Computed values

compound & symmetry & theory & remark & squared Drude plasma energy (along a) [eV²] & squared Drude plasma energy (along c) [eV²] \\
\hline
C14 YOs2 & P63/mmc & r²SCAN + spin-orbit coupling & not checked against measurements; the lattice has imaginary phonons at 295 K in one or more functionals & 8.61 & 15.9 \\
tetragonal molybdenum monoboride & - & r²SCAN & not checked against measurements & 35.0 & 23.1 \\